Formula  Symmetry  Functional  Result  experimental value
rock-salt SnSe  Fm-3m  GGA-PBE  shear modulus (Hill average) 31.08 GPa; Young's modulus (Hill average) 76.97 GPa; elastic constant C11 124.6 GPa; elastic constant C12 11.25 GPa; elastic constant C44 20.29 GPa; Poisson's ratio (Hill average) 0.238  SnSe (Pnma): shear modulus 9.7 GPa (ultrasonic pulse echo); SnSe (α, Pnma): Young's modulus 39 GPa, Poisson's ratio 0.22
B3AlP4  P-4m2  GFN1-xTB (tight binding)  shear modulus (Hill average) 82.14 GPa; Young's modulus (Hill average) 202.8 GPa; elastic constant C11 257.5 GPa; elastic constant C12 39.98 GPa; elastic constant C13 78.81 GPa; elastic constant C33 237.4 GPa  -